DFT results

r2SCAN predicts that Ni20B8Cl in P-1 (treated as non-magnetic) has a calculated band gap of 0.0 eV. r2SCAN+rVV10 gives Rb2CO3 in P21/c a density of 3.71 g/cm³, an energy above competing phases of -285 meV/atom and a cohesive energy of 4.92 eV/atom. In experiments on it, the density is 3.545 g/cm³.